Computed values

crystal	symmetry	case	method	strain perpendicular to the (0001) plane [%]
ordered W0.5Mo0.5N	P-6m2, #187	-2% biaxial strain in the (0001) plane	DFT-PBE	1.388
ordered CdS0.5Te0.5	P3m1, #156	-0.75% biaxial strain in the (0001) plane	DFT-PBEsol	0.656
CoTe	P63/mmc	-0.75% biaxial strain in the (0001) plane	DFT-PBE	0.617
KGdSeTe	R3m, #160	+0.75% biaxial strain in the (0001) plane	DFT-PBE	-0.543
Li2MnF6	P-3m1	+2% biaxial strain in the (0001) plane	DFT-PBEsol	-1.124
YSc2In2N5	R-3m, #166	-1.5% biaxial strain in the (0001) plane	DFT-PBE	0.797
MnCoC2O6	R-3, #148	-2.25% biaxial strain in the (0001) plane	DFT-PBE	2.381
Mo2SSe2Te	P3m1	-1.6% biaxial strain in the (0001) plane	PBE+D3(BJ)	0.668